Calculated properties

## V_O defect decorated with H and F in the vicinity of the a-SiO<sub>2</sub>-on-a-InGaZnO<sub>4</sub> interface (structural model 2), at a depth of 6.6 Å in amorphous InGaZnO<sub>4</sub> from interface 1
DFT (r2SCAN) results
remark: one site in one model; this method missed its lab check
O–H separation at charge state +2: 1.024 Å
O-H stretch harmonic vibrational frequency in the +2 charge state: 2605 cm-1
harmonic ν(O-D) at q = +2: 1896 cm-1

## V_O with added H near the a-HfO<sub>2</sub>/a-In<sub>2</sub>O<sub>3</sub> interface, at a depth of 2.0 Å in amorphous HfO<sub>2</sub> from interface 1
DFT (r2SCAN) results
remark: one site in one model; the passivant doesn't stay bonded at the defect; this method missed its lab check
O–H separation at charge state +3: 1.055 Å
O-H stretch harmonic vibrational frequency in the +3 charge state: 2048 cm-1
O-H stretching-mode wavenumber including anharmonicity, charge state +3: 1367 cm-1
harmonic ν(O-D) at q = +3: 1491 cm-1
O-D stretch frequency including anharmonicity, defect charge +3: 1023 cm-1

## Hf_Zn with added H near the a-HfO<sub>2</sub>/a-InGaZn<sub>4</sub>O<sub>7</sub> interface, at a depth of 2.1 Å in amorphous InGaZn<sub>4</sub>O<sub>7</sub> from interface 1
DFT (r2SCAN) results
remark: one site in one model; this method missed its lab check
O–H separation at charge state +3: 1.000 Å
O-H stretch harmonic vibrational frequency in the +3 charge state: 3004 cm-1
O-H stretching-mode wavenumber including anharmonicity, charge state +3: 2571 cm-1
harmonic ν(O-D) at q = +3: 2187 cm-1
O-D stretch frequency including anharmonicity, defect charge +3: 1965 cm-1